formula; system; method; remark; result
the reaction CH3Cl* → CH3* + Cl* on Si-terminated tetragonal WSi2(112); -; rev-vdW-DF2; not checked against measurements; reaction energy (each species adsorbed separately) -2.46 eV
pseudomorphic iridium on a bare ZrN (100) surface; -; DFT (PBEsol); the same calculation in r2SCAN+rVV10 missed its lab check on wetting; "energy per atom to add monolayer 1 from the unstrained bulk metal (negative if it wets) 1.73 eV; change in surface energy from the first monolayer, against the bulk metal 2.65 J/m²; binding energy per atom of the first monolayer against free atoms (positive if bound) 6.64 eV"
[001] symmetric tilt grain boundary Σ17(410) of fcc copper; -; r²SCAN + Landauer transport; this method missed its lab check; "specific resistance 0.127 fΩ m²; mean electron reflection probability 12.6 %; Landauer conductance per area 0.9916 ×10¹⁵ S/m²"
alpha-cristobalite SiO₂(101) with 4.9 surface hydroxyls per nm² present as single silanols; "reaction O-H* + Ru(EtCp)2 → O-Ru(EtCp)* + EtCpH (Ru(EtCp)2 = bis(ethylcyclopentadienyl)ruthenium) at a full inhibitor layer of (dimethylamino)trimethylsilane (bound by SiMe3(NMe2) + H* → SiC3H9* + C2H7N; 2.5 per nm²), less one molecule per cell,, 1.63 nm² periodic slab model"; HSE06-D3(BJ)//r²SCAN+rVV10; "not checked against measurements; the separated products may be too high"; reaction energy (from the separated reactants to the separated products) 1.97 eV